At the rMS-RPBEl level, LuCoPO in P4/nmm (ε_biax = -1.5% in the (001) plane) shows a net magnetic moment μ of 0.11 μ_B/atom.

According to MGGAC, Fe5Ir in C2/m has a net magnetic moment μ of 2.42 μ_B/atom.

According to HSE06, CdCoNiPb in F-43m (on the lattice of CdRhNiPb) has a net magnetic moment μ of 0.46 μ_B/atom.

According to PBEsol, MnPd₂Cu in Fm3̄m has a net magnetic moment μ of 1.12 μ_B/atom.

At the HSE12s level, Mn₃SnGe₂ in P6/mmm (remark: doubtful: it relaxed to a cell whose proportions differ from the given one's by over 8%) shows a net magnetic moment μ of 2.13 μ_B/atom.

According to r2SCAN, LaCoZnGa₂ in I4̄m2 has a net magnetic moment μ of 0.33 μ_B/atom.

At the HSE12s level, CaCo₂O₆ in P3̄1m (+0.75% [112̄0] uniaxial strain) shows a net magnetic moment μ of 0.44 μ_B/atom.

According to PBEsol, Fr₂MnI₂Cl₄ in I4/mmm (ε_biax = +1% in the (001) plane) has a net magnetic moment μ of 0.33 μ_B/atom.

Experiment gives unstrained MnCo2Sn (Fm-3m) a saturation moment per atom of 1.27 μB. According to LDA, MnCo₂Sn in Fm3̄m (strained +1.12% in shear between [110] and [001]) has a net magnetic moment μ of 1.25 μ_B/atom.

At the HSE06 level, MgMn₂O₃ in C2/m shows a net magnetic moment μ of 0.00 μ_B/atom.

According to r2SCAN+SOC, NbRhCo4 in F-43m has a net magnetic moment μ of 1.15 μ_B/atom.

According to LDA, Co₃CuAl₂ in P4mm (ε_biax = +1.5% in the (001) plane) has a net magnetic moment μ of 0.38 μ_B/atom.